With DFT (r2SCAN), we obtain for Pt2RhCa2 in Immm, orthorhombic a resistivity times mean free path along worst axis of 98.3 ×10⁻¹⁶ Ω m².
Calculations on IrTaTi2 in P42/mmc, tetragonal with DFT (r2SCAN) yield a resistivity times mean free path along worst axis of 13.8 ×10⁻¹⁶ Ω m².
With DFT (r2SCAN), we obtain for Ga4Cu2Sr3 in C2/m, monoclinic a resistivity times mean free path along worst axis of 46.7 ×10⁻¹⁶ Ω m².
With DFT (r2SCAN), we obtain for AuYSi3 in P2/m, monoclinic a resistivity times mean free path along worst axis of 60.2 ×10⁻¹⁶ Ω m².
With DFT (r2SCAN), we obtain for Mg6ScY3 in P21/m, monoclinic a resistivity times mean free path along worst axis of 29.9 ×10⁻¹⁶ Ω m² and a spin polarisation of current of 5 %.
With r2SCAN+U+rVV10, we obtain for MoICl3 in Cc a resistivity times mean free path along worst axis of 458 ×10⁻¹⁶ Ω m² and a spin polarisation of current of 100 %.
Calculations on Ag5La4Sr in P4/mmm, tetragonal with DFT (r2SCAN) yield a resistivity times mean free path along worst axis of 23.6 ×10⁻¹⁶ Ω m².
Calculations on Pt2IrZr in P4/mmm, tetragonal with DFT (r2SCAN) yield a resistivity times mean free path along worst axis of 13.1 ×10⁻¹⁶ Ω m².
Calculations on CoV7 in I4/mmm, tetragonal with DFT (r2SCAN) yield a resistivity times mean free path along worst axis of 15.2 ×10⁻¹⁶ Ω m² and a spin polarisation of current of -19 %.
Calculations on VCrPt6 in P-6m2 with DFT (r2SCAN) yield a resistivity times mean free path along worst axis of 17.0 ×10⁻¹⁶ Ω m² and a spin polarisation of current of -3 %.
With r2SCAN+rVV10, we obtain for Y3Sb2As in I4/mmm, tetragonal a resistivity times mean free path along worst axis of 91.5 ×10⁻¹⁶ Ω m².
With DFT (r2SCAN), we obtain for WNb6Ta5 in Immm, orthorhombic a resistivity times mean free path along worst axis of 6.63 ×10⁻¹⁶ Ω m².
Calculations on SnAlY2 in Amm2, orthorhombic with DFT (r2SCAN) yield a resistivity times mean free path along worst axis of 65.5 ×10⁻¹⁶ Ω m².
With DFT (r2SCAN), we obtain for CaSc3In4 in R-3m a resistivity times mean free path along worst axis of 20.3 ×10⁻¹⁶ Ω m².
Calculations on La2Cu4Sn3Ge in P-4m2 with DFT (r2SCAN) yield a resistivity times mean free path along worst axis of 25.7 ×10⁻¹⁶ Ω m².
Calculations on IrAg2Na3O6 in C2/m, monoclinic with DFT (r2SCAN) yield a resistivity times mean free path along worst axis of 415 ×10⁻¹⁶ Ω m².
With DFT (r2SCAN), we obtain for RuY2 in P-62m, hexagonal a resistivity times mean free path along worst axis of 87.3 ×10⁻¹⁶ Ω m².
Calculations on TiMoN in P4/nmm with DFT (r2SCAN) yield a resistivity times mean free path along worst axis of 11.2 ×10⁻¹⁶ Ω m².
Calculations on InPt2Sr5 in I4/mcm, tetragonal with DFT (r2SCAN) yield a resistivity times mean free path along worst axis of 62.8 ×10⁻¹⁶ Ω m².
With DFT (r2SCAN), we obtain for Ta6Mo5Pt in Immm a resistivity times mean free path along worst axis of 15.7 ×10⁻¹⁶ Ω m².
With DFT (r2SCAN), we obtain for RuTaSi in Ima2, orthorhombic a resistivity times mean free path along worst axis of 61.2 ×10⁻¹⁶ Ω m².
Calculations on Rh8Fe in I4/mmm, tetragonal with DFT (r2SCAN) yield a resistivity times mean free path along worst axis of 7.59 ×10⁻¹⁶ Ω m² and a spin polarisation of current of -10 %.
Calculations on InPt9Pd2 in P4/mmm, tetragonal with DFT (r2SCAN) yield a resistivity times mean free path along worst axis of 11.7 ×10⁻¹⁶ Ω m².
Calculations on Ga6TiSc in P4/mmm, tetragonal with DFT (r2SCAN) yield a resistivity times mean free path along worst axis of 13.8 ×10⁻¹⁶ Ω m².
With DFT (r2SCAN), we obtain for SnIn4Mg3 in C2/m, monoclinic a resistivity times mean free path along worst axis of 12.8 ×10⁻¹⁶ Ω m².
Calculations on Rh5LaSbP2 in P4/mmm, tetragonal with DFT (r2SCAN) yield a resistivity times mean free path along worst axis of 29.2 ×10⁻¹⁶ Ω m².
Calculations on Ni3PdSi4 in P21/m with DFT (r2SCAN) yield a resistivity times mean free path along worst axis of 18.2 ×10⁻¹⁶ Ω m².
With DFT (r2SCAN), we obtain for Al8Au4CaSi in I4/mmm, tetragonal a resistivity times mean free path along worst axis of 45.2 ×10⁻¹⁶ Ω m².
With DFT (r2SCAN), we obtain for AlPt6La2B in I4mm, tetragonal a resistivity times mean free path along worst axis of 32.0 ×10⁻¹⁶ Ω m².
With DFT (r2SCAN), we obtain for MgPdAl in Imma a resistivity times mean free path along worst axis of 22.1 ×10⁻¹⁶ Ω m².
With DFT (r2SCAN), we obtain for Ga4Ag8Sr in I4/mmm, tetragonal a resistivity times mean free path along worst axis of 19.4 ×10⁻¹⁶ Ω m².
Calculations on La3P2O in Pnma, orthorhombic with DFT (r2SCAN) yield a resistivity times mean free path along worst axis of 68.0 ×10⁻¹⁶ Ω m².